Simulation summary

| Formula | Symmetry | Case | Functional | Remark | Result |
|---|---|---|---|---|---|
| O_i in the interfacial region of SiO2 on Si(111) | - | 0.6 Å into the Si from interface 1, bonded to 2 Si at charge 0, bonded to 2 Si at charge -2 | HISS | one site in one model; one charge is only metastable; its depth differs with its charge; the same calculation in HSE06 missed its lab check | Fermi energy relative to the Si VBM at which charge states 0 and -2 are equally stable 2.83 eV |
| 4H-carborundum | - | C-Sc pair (C_i–Sc_Si), on the quasi-cubic site of Si, net spin 1 μB at charge 0 and 0 μB at charge -1, in a metastable form at charge -1 | DD-r²SCAN + one-dimensional multiphonon theory with HSE06 coupling | such values missed their lab check badly, and real capture can be far faster | direct nonradiative multiphonon electron capture cross section at T = 300 K, initial charge state 0 9.8e-17 cm² |
| a-InGaZnO (In:Ga:Zn = 3:2:1) | - | O atom (neighbours Ga at 1.81 Å (which has 4 O), Ga at 1.88 Å (5 O), In at 2.10 Å (6 O); 3.44 Å from the defect) at an O vacancy (charge 0; the missing O was bonded to 3 In and 1 Ga; nearest metals In at 1.9 Å, In at 2.1 Å, In at 2.4 Å, Ga at 2.4 Å and Ga at 3.7 Å) | LAK on r²SCAN geometries | such values missed their lab check; a learned potential made the glass; it may ionize in a larger cell; the sign means little, as η is near 1 | ¹⁷O C_Q 3.56 MHz; asymmetry parameter of the nuclear quadrupole interaction 0.94 |
| wurtzite gallium mononitride | P63mc | Ga-Cd pair (Ga_i–Cd_Ga), charge +1, spin 1/2, about Cs symmetry, nucleus: Ga with 3 N at 1.93 to 2.02 Å, 1 Cd at 2.43 Å and 5 Ga at 2.46 to 2.60 Å, part of the defect and with the most spin | PBEsol on HSE06 geometries | this charge is never the stable one | ⁶⁹Ga quadrupole coupling constant -17.8 MHz; site spin magnetisation (Voronoi-cell integration) 0.268 electrons |
| cubic iridium | Fm-3m | pair of substitutional manganese (replacing iridium) and interstitial nitrogen atoms, 108-site supercell, 1.80 Å apart, sharing no host neighbours, N beside 3 Ir | r2SCAN meta-GGA | - | excess relaxation volume of the pair over the two separated defects combined -1.8 Å3; max. displacement of a matrix atom 0.21 Å; q_Bader(Mn) 1.07 e; minimum Mn-Ir distance 2.56 Å; off-centre shift of manganese relative to its lattice site 0.23 Å; q_Bader(N) -0.93 e |
| reaction Cu(acac)2* → Cu(acac)* + acac* on Al/Cu-terminated θ-CuAl2(101) | - | acac: acetylacetonate | rev-vdW-DF2 | this method puts whole depositions too far uphill | energy of reaction with all species adsorbed separately -0.45 eV |
| a-InZnO (In:Zn = 1:3) | - | O atom (bonded to 2 In and 2 Zn; 2.53 Å from the defect) at an O vacancy holding one H (charge -1; as H on metal; the missing O was bonded to 1 In and 3 Zn; nearest metals In at 1.5 Å, Zn at 1.8 Å, Zn at 1.9 Å, Zn at 2.2 Å and In at 3.3 Å) | LAK on r²SCAN geometries | such values missed their lab check; a learned potential made the glass; it may ionize in a larger cell; metals trap two of the electrons, and in HSE06 such forms are almost never as stable as charge +1 | ¹⁷O C_Q -1.92 MHz |
| monoclinic hafnium(IV) oxide | P21/c | H-Ta pair (H_i–Ta_Hf), net spin 0 μB at charge +2 and 1 μB at charge +1, in a metastable form at charge +1 | DD-r²SCAN | one charge is never the lowest (negative U); the pair isn't bound at some charges; the host also self-traps holes; such values missed their lab check | emission FWHM at 0 K for hole capture in charge state +1 0.58 eV |
| SiH3N(CH3)2 adsorbed on the Ru/Si-terminated (110) facet of RuSi with CsCl-type structure at an Si precoverage of 14.4 per nm² | - | 0.97 nm² cell | optB88-vdW//rev-vdW-DF2 | the same calculation in rev-vdW-DF2 missed its lab check on clean surfaces; it may split as it lands; it binds differently on the clean surface | adsorption energy difference from the bare surface (positive if weaker) 1.20 eV |
| HCl-mediated In–N bond scission in the InN model cluster InF2(H2O)-NHIn(OH)2(H2O) in water | - | 3 further explicit waters, etchant at 1 mol/L, its parts already together, a path on which the metal first binds the new group | ωB97M-V/C-PCM//B3LYP-D4 | this method missed its lab check; the metal has fewer neighbors than in many solids, so may react far more easily than its film; the metal may hold too few waters; ωB97M-V's barriers on metals are below measured ones; forms with a further bridge, which can be much lower, were left out | free energy of activation ΔG_act (25 °C, max. rise from reactants or any prior minimum) 80.3 kJ/mol; log10 k (Eyring, per bond, k in s⁻¹, 25 °C, 1 M preassociated etchant) -1.3 |
| In2O3:Ti (Ia-3, [Ti] = 4.8×10²⁰ cm⁻³, 1.56% of In sites) | - | periodic array of neutral dopants, site beside 6 O, at the undoped r2SCAN lattice, site symmetry 2, no spin-orbit coupling | LAK on r²SCAN geometries | the same calculation in HSE06 missed its lab check; another form is close in energy, and other methods may prefer it | theoretical dopant-induced band-gap change ΔEg between host-derived band edges 0.039 eV |
| a-GaZnO (Ga:Zn = 1:5) | - | Ga atom (neighbours O at 1.86, 1.91 and 1.93 Å; nearest metal Zn at 3.02 Å; 1.8 Å from the defect) with the most spin in its sphere at an O vacancy holding one H (charge 0; as H on metal; the missing O was bonded to 1 Ga and 2 Zn; nearest metals Ga at 1.8 Å, Zn at 1.9 Å, Zn at 1.9 Å, Zn at 3.2 Å and Zn at 3.3 Å) | HSE06 on r²SCAN geometries | not checked against measurements; a learned potential made the glass; it may ionize in a larger cell; this method's Ga and In couplings were 30 to 70% too small in two measured radicals; the isotropic part lacks core polarization; this form is never the stable one in HSE06 | isotropic ⁶⁹Ga hyperfine interaction A_iso 3572 MHz; principal hyperfine parameter Aii(⁶⁹Ga), smallest by absolute value 3500 MHz; intermediate-magnitude principal value of the ⁶⁹Ga hyperfine tensor 3502 MHz; principal value of A(⁶⁹Ga) with the largest magnitude 3714 MHz |
| first transition state in the aqueous oxidation of the Si-H bond of Si(OSiH3)2(SiH3)-H (a cluster model of silicon's native oxide) by H2O2 with HF | - | 3 further explicit waters, etchant at 1 mol/L, its parts already together, multistep oxidation; at this point: Si-O forms and H transfer | ωB97M-V/SMD//B3LYP-D4 | - | WBI(Si–H_leaving) 0.84; partial charge on the central Si from IAO population analysis 1.19 e; IAO charge on the leaving H -0.20 e; Wiberg index for the partially formed Si-O bond 0.36 |
| Er-doped polar orthorhombic ZrO2 (Pca2₁) with Er on 6.25% of cation sites and charge-compensating vacancies on 1.56% of O sites | - | (111) film at +2% biaxial strain, one quasi-random Zr30Er2O63 cell, uniform polarization reversal through the tetragonal structure | r²SCAN+rVV10 | - | average displacement of the anions with respect to the cations 0.477 Å; path-averaged effective charge of an anion -1.96 e |
| a-InGaO (In:Ga = 2:1) | - | Ga atom (bonded to 5 O at 1.87 to 2.04 Å), defect-free, quenched sample 5 | r²SCAN with semicore states | such values missed their lab check; a learned potential made the glass | ⁷¹Ga quadrupolar coupling constant C_Q 17.5 MHz |
| substitutional chlorine impurity (Cl_O) in an amorphous oxide of In and Zn in the atomic ratio 1:2 | - | at an O site originally bonded to Zn at 1.96 Å, Zn at 2.03 Å, In at 2.06 Å, In at 2.46 Å | HISS | a learned potential made the glass; not checked against measurements; one site in one model; one of its charges may have a lower form; the ion has left its site, so it's more like an interstitial near a neutral vacancy; includes a lasting rearrangement of the glass | E_CBM - E(+1/-1) -0.19 eV |
| aqueous peracetic acid–HF oxidation of the Si–Si bond of SiH(SiH3)F–SiH3 as a molecular model of silicon | - | 3 further explicit waters, etchant at 1 mol/L, its parts already together, multistep oxidation | LC-ωPBE-D3(BJ)/SMD//B3LYP-D4 | this method missed its lab check; in ωB97M-V/SMD it lies below a neighboring minimum, so is no barrier from that side | ΔG_TS1 referenced to the separate reactants (Si–O bond making and H transfer, T = 25 °C) 36.1 kJ/mol |
| surface formed by adsorbing HBr on bare rutile GeO2(110) at an areal density of 2.8 nm⁻² | - | reaction HBr(g) → HBr(surface, split or whole), 1.07 nm² cell | r²SCAN+rVV10 | not checked against measurements; sensitive to the slab's thickness | mean reaction energy between zero coverage and this coverage -1.88 eV; mean ΔE_rxn from 1.9 nm⁻² up to this coverage -1.79 eV |
| V_O defect in amorphous In-Ga-Zn oxide, In/Ga/Zn = 5/1/3 | - | 168-atom sample no. 2 | r2SCAN meta-GGA | a learned potential made the glass; not checked against measurements; the RPA puts such levels lower in energy | thermodynamic (+2/0) level measured downwards from the conduction band minimum, with the site optimized separately for each charge state -0.68 eV |
| Na on Ru's site in amorphous Ru80P20 | - | mean over sites | PBEsol on r²SCAN geometries | not checked against measurements; a learned potential made the glass | substitutional defect formation energy (bulk Na and bulk Ru reservoirs) 1.84 eV |
| hafnium zirconate | Pc | O self-interstitial (O_i), net spin 0 μB at charge +2 and 1 μB at charge +1, in a metastable form at charge +2 | HSE06 hybrid DFT | one charge is never the lowest (negative U) | configuration coordinate displacement ΔQ for the +2/+1 transition 5.47 amu^½ Å; peak atomic displacement for the +2/+1 charge-state pair 0.67 Å |
| SiO2(101) (α-cristobalite, single SiOH: 4.9 nm⁻²) | - | Cl atom (bonded to 2 Al) of intact adsorbed [AlMe2Cl]2, coverage 0.61 per nm² | HSE06 ΔSCF on r²SCAN+rVV10 geometries | its lab check passed, but had no case like this; partly dissociated, with a bond stretched by over 18% | Cl 2p3/2 binding energy (referenced to the vacuum level of the adsorbate-free surface, calibrated to one measured line) 205.25 eV |
| bare tetragonal SrTiO3(001), TiO2-ended | - | ordered monolayer of the alcohol C18H38O (R-OH → RO* + H*, R = octadecyl, H* on a surface anion), 4.95 molecules per nm², 3 per cell | r²SCAN+rVV10 on rev-vdW-DF2 geometries | this kind of calculation missed its lab check; such changes were mostly too negative; protons moved, so the layer isn't quite the equation's product | WF shift vs. uncoated substrate (flat-band vacuum-level step) -0.82 eV |
| aqueous cleavage of the Si-O bond of Si(OH)3-OAs(OH)2 (a cluster model of arsenic-doped oxide) by HO2⁻ (keeping its O-O bond) | - | 3 further explicit waters, etchant at 1 mol/L, associative path | PBE0-D3(BJ)/SMD//B3LYP-D4 | this method missed its lab check | free energy of activation ΔG_act (25 °C, max. rise from reactants or any prior minimum) 51.7 kJ/mol; per-bond log10 TST rate (rate in s⁻¹) for 1 M etchant at T = 25 °C 3.7 |
| amorphous In-Ga-Zn oxide (In:Ga:Zn = 5:1:6) | - | In atom (with a share of the trapped electrons; neighbours O at 2.09, 2.25 and 2.32 Å; H at 2.21 Å; nearest metal In at 2.88 Å; 1.92 Å from the defect) at an O vacancy with one H 2.5 Å away (charge -1; as H on metal; the missing O was bonded to 3 In; the metals nearest to the vacant site are In at 1.9 Å, In at 2.2 Å, In at 2.4 Å, In at 2.5 Å and Ga at 3.6 Å) | LAK on r²SCAN geometries | such values missed their lab check, which had only other elements; a learned potential made the glass; it may ionize in a larger cell; metals trap two of the electrons, and in HSE06 such forms are almost never as stable as charge +1; includes a lasting rearrangement of the glass | ¹¹⁵In quadrupolar coupling constant C_Q -382 MHz; asymmetry parameter of the nuclear quadrupole interaction 0.50 |
| 4H-SiC (P63mc) doped with 7.6×10²⁰ cm⁻³ Cd (1.56% of the C sublattice) | - | periodic array of neutral dopants, site beside 4 Si (hexagonal), at the undoped r2SCAN lattice, site symmetry 3m, no spin-orbit coupling | LAK on r²SCAN geometries | not checked against measurements | percentage contribution of cadmium to the conduction band minimum (CBM) 3.3 %; CB edge exchange splitting (minority spin minus majority spin) 0.041 eV |
| wurtzite beryllium monoxide | - | W-on-Be substitution (W_Be) | DD-RSH-CAM | - | ZPL for capture of a valence-band hole (initial charge state +1) 5.95 eV; relaxation energy E_rel (hole capture, initial charge +1) 1.19 eV; avg. phonon energy (h⁺ capture at q = +1) 105 meV; lower limit on the Huang–Rhys factor for hole capture by a center of charge +1 11.3; classical energy barrier for hole capture by multiphonon emission at charge +1 4.72 eV; vertical emission energy for radiative hole capture by the +1 state 4.75 eV |
| Mo(110) (clean) | - | band of the symmetric C-H stretch of CH3 bonded to O (one mode per cell) at the reacting site before the step OMe* → O* + CH3* (earlier: OMe is adsorbed alone), 1.1 nm² cell | r²SCAN+rVV10 | - | average interatomic distance in the bonds that stretch 1.093 Å; longitudinal Cartesian force constant between the bonded atoms 30.0 eV/Å² |
| hexagonal lanthanum sesquioxide | - | Co-on-La substitution (Co_La), charge +3, spin 5/2, about Cs symmetry, nucleus: La with 7 O at 2.32 to 2.75 Å, 3.4 Å from the atom with the most spin, mean of 2 alike | HSE06 hybrid DFT | hardly checked against measurements for such a metal; a lower, rearranged state exists; the isotropic part lacks core polarization | ¹³⁹La Fermi contact hyperfine coupling 6.99 MHz; b(¹³⁹La) (A∥ = a_iso + 2b) 1.79 MHz |
| amorphous In-Ga-Zn oxide (In:Ga:Zn = 3:1:1) | - | In atom (bonded to 6 O; 2.11 Å from the defect) at an O vacancy (charge +2; the missing O was bonded to 2 In and 1 Ga; nearest metals Ga at 1.7 Å, In at 2.1 Å, In at 2.3 Å, In at 3.2 Å and Ga at 3.3 Å) | LAK on r²SCAN geometries | such values missed their lab check, which had only other elements; a learned potential made the glass | ¹¹⁵In quadrupolar coupling constant C_Q -187 MHz |
| beta-trisilicon tetranitride | P63/m | Pb-on-Si substitution (Pb_Si), charge -1, spin 1/2, about Cs symmetry, nucleus: N with 2 Si at 1.65 to 1.66 Å and 1 Pb at 2.15 Å, 2.15 Å from the atom with the most spin, mean of 2 alike | r²SCAN on HSE06 geometries | this charge is never the stable one | ¹⁴N nuclear quadrupole coupling constant -1.77 MHz; site spin magnetisation (Voronoi-cell integration) 0.183 electrons |
| wurtzite aluminium nitride | - | Pd-on-Al substitution (Pd_Al), charge -2, spin 1/2, about Cs symmetry, nucleus: Al with 4 N at 1.82 to 1.91 Å, 3.11 Å from the atom with the most spin, mean of 2 alike | HSE06 hybrid DFT | the isotropic part lacks core polarization | isotropic component of the aluminum-27 hyperfine interaction 2.06 MHz; b(²⁷Al) = (A∥ − A_iso)/2 -0.58 MHz |